[transition-state theory on rev-vdW-DF2//r2SCAN+rVV10] pristine TiN(100), reaction 2 PC6H6O3* → PC6H6O2* + PC6H5O3* + HO* at a full inhibitor layer of phenylphosphonic acid (bound by PhPO3H2 → PC6H6O3* + ½ H2; 4.5 per nm²), 1.78 nm² of surface per supercell (remark: r2SCAN+rVV10 missed its lab check on layers' densities and losses; a higher saddle may lie on the way; other bonds change too; the products may lie far above their lowest places; with estimated vibrations): decadic logarithm of the reverse reaction rate constant, k in s⁻¹, at 250 °C = 9.4
[HSE06-D3(BJ)//r2SCAN+rVV10] hydroxylated m-HfO2(-111) (2.3 terminal OH/nm², 2.3 bridging OH/nm²), MoCl5 adsorbed, 1.31 nm² of surface per supercell (remark: not checked against measurements; includes a rearrangement of the surface): molecular adsorption energy (negative if bound) = -3.59 eV